La3InS6 (R3)
functional: SCAN+rVV10
hole mass (harmonic mean over directions): 2.117 m_e